Computed values

Task: estimate the PET-OMat-S+D3(BJ) (machine-learned potential) result for ZrGeS₃Se (Cmc2₁, No. 36).
Answer: ΔH_f -0.96 eV/atom

Q: What does DFT-HSE06 give for GaRuSr₂O₆ (Fm3̄m, No. 225) (remark: not the ground state)?
A: The ΔH_f is -2.09 eV/atom.

Q: What does DFT-r2SCAN give for Cu₃PtRh₂ (Amm2, No. 38)?
A: The ΔH_f is 0.02 eV/atom.

Task: estimate the DFT-HSE06 result for LiAgAl2 (P4/mmm) (remark: doubtful: it includes the strain energy of another functional's geometry).
Answer: ΔH_f -0.06 eV/atom

Q: What does TM give for PbSnS2 (R-3m)?
A: The ΔH_f is -0.54 eV/atom.

Q: What does AM05 give for Zn₄YAl (P6/mmm, No. 191)?
A: The ΔH_f is -0.27 eV/atom.

Task: estimate the MACE-MPA-0 (machine-learned potential) result for MgCd4S3Te2 (R3m).
Answer: ΔH_f -0.63 eV/atom

Q: What does r2SCAN+D3(BJ) give for InGa₂PBi₂ (I4̄m2, No. 119) (remark: doubtful: it includes the strain energy of another functional's geometry)?
A: The ΔH_f is -0.05 eV/atom.